First-principles data

Compound & Symmetry & System & Functional & Remark & E_surf [J/m²] \\
\hline
HfNb2N(1 0 0) & P4/nmm, tetragonal & 4.9 Å film & DFT-r2SCAN & - & 2.4 \\
SrMg2Ir2 & I4/mmm & (100) surface, 6.5 Å film & DFT-PBEsol & - & 1.4 \\
Ag4Al3(0 1 0) & Cm, monoclinic & 5.9 Å film & DFT-HSE06 & doubtful: it includes the strain energy of another functional's geometry & 0.9 \\
InAl4As3Sb2(0 1 0) & Imm2, orthorhombic & 4.2 Å film & PET-OMAD-S (machine-learned potential) & - & 0.6 \\
ScAuAg & P4/nmm & (100) surface, 3.5 Å film & DFT-HSE06 & doubtful: it includes the strain energy of another functional's geometry & 1.4 \\
Al5PSb4(11-20) & R3m, rhombohedral & 6.4 Å film & DFT-PBEsol & - & 0.7 \\
Ba2Ag2S2Se(0 0 1) & C2/m, monoclinic & 11.9 Å film & rev-vdW-DF2 & doubtful: it includes the strain energy of another functional's geometry & 0.4 \\
BaPdZnSb2 & P4/nmm & (110) surface, 9.5 Å film & DFT-r2SCAN & doubtful: it includes the strain energy of another functional's geometry & 0.6 \\